{"formula": "hexagonal BN", "case": "complex formed by a silicon-for-boron substitution and an oxygen-for-nitrogen substitution, at the measured lattice, charge -1, spin 1/2, about C1 symmetry, nucleus: B with 3 N at 1.43 to 1.47 Å, 2.87 Å from the atom with the most spin", "xc": "HSE06 hybrid DFT", "remark": "this charge is never the stable one", "quadrupole coupling eQVzz/h of ¹¹B [MHz]": 3.64, "field-gradient asymmetry η": 0.15, "net spin on the atom (in its Voronoi cell) [electrons]": 0.005, "net s spin on the atom (in its PAW sphere) [electrons]": 0.001, "net p spin on the atom (in its PAW sphere) [electrons]": 0.002}